First-principles data

According to mBEEF, HfTa5N6 (space group #164) has a density of states within about 0.4 eV of the Fermi level of 0.300 states/eV per atom.

According to DFT-PBEsol, neutral antisite Ge on the Si sublattice (next to 6 Ni and 3 Pt) in Pt3Ni5GeSi3 (space group #6) (supercell of 24 atoms) has a density of states within about 0.4 eV of the Fermi level of 0.261 states/eV per atom.

At the r2SCAN+SOC level, BaPt2In (space group P63/mmc) (remark: doubtful) shows a density of states within about 0.4 eV of the Fermi level of 0.385 states/eV per atom.

At the r2SCAN+SOC level, Zr3TiPd12 (space group #164) shows a density of states within about 0.4 eV of the Fermi level of 0.255 states/eV per atom and an energy of mixing from TiPd3 and ZrPd3 in the P63/mmc structure of 6.563 meV/atom.

According to DFT (LDA), a Zr atom occupying an Al lattice site (6-fold site) in δ-Pd2Al3 (11.1% Zr doping) has a density of states within about 0.4 eV of the Fermi level of 0.326 states/eV per atom.

According to r2SCAN+D3(BJ)-ATM, an Y2Pt(001) slab (space group #62) (17.4 Å slab) has a density of states within about 0.4 eV of the Fermi level of 0.905 states/eV per atom.

According to DFT-PBEsol, an Ag atom occupying an Au lattice site in Sr3Au2 (space group #148) (substitution level 1/12) has a density of states within about 0.4 eV of the Fermi level of 0.683 states/eV per atom.

According to rev-vdW-DF2, TiMo2W3PtAl (space group P1) has a density of states within about 0.4 eV of the Fermi level of 0.909 states/eV per atom.

According to DFT-PBEsol, Au substituting for Rh (site 1 of 3) in La2Rh5B4 (space group Fmmm) (1 in 15) has a density of states within about 0.4 eV of the Fermi level of 0.404 states/eV per atom.

According to DFT-r2SCAN, a neutral missing O atom in Sc3ZnO (space group #221) (supercell of 40 atoms) has a density of states within about 0.4 eV of the Fermi level of 0.520 states/eV per atom.

At the DFT-PBEsol level, a Cd atom occupying an Al lattice site in NbNi2Al (space group #194) (substitution level 1/8) (remark: doubtful: the average over energy may be far from the value at the Fermi level itself, and can even change the other way) shows a density of states within about 0.4 eV of the Fermi level of 0.600 states/eV per atom.

At the DFT-HSE06 level, Ag substituting for Fe in FeSi (space group Pm-3m) (12.5% Ag) (remark: doubtful: the cell isn't fully relaxed) shows a density of states within about 0.4 eV of the Fermi level of 0.358 states/eV per atom, a spin polarisation near the Fermi level of -8.41 %, a net spin moment of the cell of 7.68 μB and a largest spin moment on one atom of 1.563 μB.

At the DFT-PBEsol level, RhHg2 (space group P4/mmm) shows a density of states within about 0.4 eV of the Fermi level of 0.414 states/eV per atom.

At the DFT-HSE06 level, a Pt atom occupying an Au lattice site in Zr2AuAg (space group #139) (substitution level 1/8) shows a density of states within about 0.4 eV of the Fermi level of 0.844 states/eV per atom.

According to DFT-r2SCAN, a neutral Ag-on-Sc antisite in Sc2AgGa (space group Fm-3m) (32-atom cell) has a density of states within about 0.4 eV of the Fermi level of 0.663 states/eV per atom.

At the HSE03 level, TiWPt2Al4 (space group #25) shows a density of states within about 0.4 eV of the Fermi level of 0.409 states/eV per atom.